Computed values

[r2SCAN meta-GGA] interstitial N at the Σ3 (111)[1-10] symmetric tilt grain boundary in CsCl-type IrAl, one solute atom per 0.62 nm² (remark: not checked against measurements): lowest segregation energy relative to an interstitial site in bulk IrAl (negative = favored) = -2.29 eV